DFT results

| Compound | System | Method | Remark | Result |
|---|---|---|---|---|
| amorphous In-Ga-Zn oxide (In:Ga:Zn = 1:3:2) | O atom (of a hydroxyl; neighbours Zn at 1.96 Å (which has 5 O), Zn at 2.03 Å (4 O), In at 2.56 Å (4 O); H at 0.974 Å; 0.97 Å from the defect) at interstitial H (charge -1; as a hydroxyl; nearest metals Zn at 2.4 Å, Zn at 2.4 Å, Zn at 2.4 Å, Ga at 2.6 Å and In at 2.7 Å) | LAK ΔSCF on r²SCAN geometries | a learned potential made the glass; metals trap two of the electrons, and in HSE06 such forms are almost never as stable as charge +1; includes a lasting rearrangement of the glass; without the cell's charged background, about 0.2 eV higher per unit of positive charge | core-level O 1s binding-energy shift (relative to its element's mean in the defect-free film) 0.53 eV |
| gaseous dichlorodioxotungsten (WO2Cl2) | O atom (bonded to W; one of 2 alike), isolated molecule | all-electron r²SCAN ΔSCF on r²SCAN+rVV10 geometries | its lab check passed, but lacked some of these elements | core-level O 1s binding-energy shift (relative to O bonded to 2 H in gaseous H2O) -1.74 eV |